Li2NaTaS4 (P-42m)
functional: DFT (PBEsol)
lowest zone-center optical phonon frequency (negative if imaginary): 60.59 cm-1
average electronic part of the relative permittivity: 2.761
direction-averaged n(0): 1.662
signed birefringence (nε − nω): -0.102

MoAl2 (P2/m)
functional: DFT (LDA)
near-Fermi-level density of states (DOS, window half-width ≈ 0.2 eV): 0.693 states/eV per atom